Computed values

crystal  space group  theory  result
SrP  No. 12  DFT (r2SCAN)  ρ 3.699 g/cm³; average nearest-neighbor distance 2.653 angstrom; lattice parameter a 10.93 angstrom; lattice parameter b 4.301 angstrom; length of lattice vector c 4.597 angstrom; lattice angle β of the conventional cell 99.81 °
SnPbSeTe  No. 31  HSE12s  calculated band gap 0.94 eV
B3P2Sb  No. 44  DFT-LDA  calculated band gap 0.52 eV
Cd4SSeTe2  No. 25  DFT-LDA  average DOS within approximately ±0.2 eV of the Fermi level 0.375 states/eV per atom
InAlB2Sb4  Pmm2  PBEsol+D3  average DOS within approximately ±0.2 eV of the Fermi level 0.070 states/eV per atom
La3AsS2  No. 71  hybrid DFT (HSE06)  Θ_D (elastic) 312.3 K
Ta3W6NbMo2  No. 71  DFT (PBEsol)  heat of formation -0.11 eV atom⁻¹
WMoO4  No. 65  DFT (r2SCAN)  calculated band gap 0.00 eV